Calculated properties

We ran HSE06 on r²SCAN geometries on an H atom (of a hydroxyl; nearest O at 1.055 and 1.41 Å; its O has Ga at 1.84 Å (which has 4 O), In at 2.13 Å (5 O)) at an O vacancy holding two H (charge +2; as one H on metal and a hydroxyl; the missing O was bonded to 3 In; nearest metals In at 2.0 Å, In at 2.1 Å, In at 2.3 Å, Zn at 3.1 Å and In at 3.2 Å) in InGaZnO₄ in the amorphous phase (remark: such values missed their lab check, which had only other elements; a learned potential made the glass) and found that its C_Q (e²qQ/h) of ²H is 0.101 MHz and its electric-field-gradient (EFG) asymmetry η is 0.20.